Calculated properties

formula & symmetry & functional & Bader volume averaged over Ru sites [Å3] & Bader volume averaged over Mo sites [Å3] & Bader volume averaged over Ge sites [Å3] \\
\hline
Ru2MoGe & P4/mmm & r2SCAN meta-GGA & 15.3 & 13.9 & 11.4 \\